Calculated properties

Compound  Case  Functional  Remark  ν̃_harm [1/cm]  Harmonic wavenumber with deuterium substituted for hydrogen [1/cm]
α-cristobalite SiO₂(101) surface with 4.9 single silanol groups per nm²  band of the O-H stretch of hydrogen-bonded OH bonded to Si (one mode per cell) at the reacting site before the step O-HfCl3* + MeNH2 → O-HfCl2(NHMe)* + HCl (earlier: HfCl4 binds at O-H and loses Cl as HCl), 1.6 nm² supercell  r2SCAN+rVV10  such values missed their lab check in r2SCAN+rVV10  3634  2647